Computed values

monoclinic Ti₃NbC₂N₂ in No. 6, W on the Nb site (next to 4 C and 2 N), 1/4 substitution by r²SCAN => density of electronic states g(E) within roughly 0.4 eV on either side of the Fermi level 0.346 states/eV per atom
tetragonal CsCaHF₂ in No. 123, Sr on the Cs site, 1/8 substitution by HSE06 (remark: doubtful: it includes the strain energy of another functional's geometry) => energy of substitution 2.03 eV
Zr4CuSe4S4 in F-43m by PBEsol => formation energy from the elements -1.37 eV/atom
Ba8Au2P in C2/m, (100) surface, 19.9 Å film by HSE06 => work function Φ 2.38 eV
monoclinic Ta₂ZnBr₆ in No. 12 by rev-vdW-DF2 => V/N 24.3 A^3/atom
rhombohedral CoNi₂CuAl₄ in No. 166, neutral missing Cu atom, 32-atom host supercell, chemical potentials taken from the elemental phases by HSE06 (remark: doubtful: it includes the strain energy of another functional's geometry) => E_f 0.02 eV
Fe11Si5 in Pm-3m, Li substituting for Si (site 2 of 3), 1 in 10 by HSE06 => density of electronic states g(E) within roughly 0.4 eV on either side of the Fermi level 0.351 states/eV per atom, degree of spin polarisation around EF -34.89 %, total magnetic moment per cell 57.29 Bohr magnetons, highest spin magnetic moment among all atomic sites 3.049 Bohr magnetons
Fe5Sn in P-3m1 by PBEsol => second-order elastic constant C13 94.14 GPa, second-order elastic constant C33 269.7 GPa, second-order elastic constant C44 68.98 GPa, highest spin magnetic moment among all atomic sites 2.476 Bohr magnetons, νH 0.324, longitudinal sound velocity vl (polycrystalline) 5.422 km/s